Na3Pt10Si5 (R32), Au substituting for Pt (site 1 of 3), 1 in 20 / rVV10 / substitutional energy 0.35 eV
Cu₃Sn (P6₃/mmc, #194), W-on-Cu substitution, sublattice concentration 1/18 / HSE (remark: doubtful) / substitutional energy 2.56 eV
titanium dioxide-II (Pbcn, #60), Ba-on-Ti substitution, sublattice concentration 1/16 / PET-OMat-S (machine-learned potential) / substitutional energy 5.90 eV
MnP-type tungsten phosphide, Bi-on-P substitution, sublattice concentration 1/16 / GGA-PBEsol / substitutional energy 4.32 eV
Cd₄SSe₂Te (I4̄2m, #121), Br-on-Se substitution, sublattice concentration 1/8 / r²SCAN / substitutional energy 0.75 eV
NbRhNi₂ (Pmmn, #59), Ru-on-Rh substitution, sublattice concentration 1/8 / r²SCAN / substitutional energy 0.45 eV
Ti₂Ru₃Sb₂ (R3m, #160), Bi-on-Sb substitution (11-fold site), sublattice concentration 1/14 / PET-OMAD-S+D3(BJ) (machine-learned potential) / substitutional energy 1.03 eV
Mn4Al13Si4 (I-4m2), Cu substituting for Mn, 1 in 8 / HSE (remark: doubtful) / substitutional energy 0.35 eV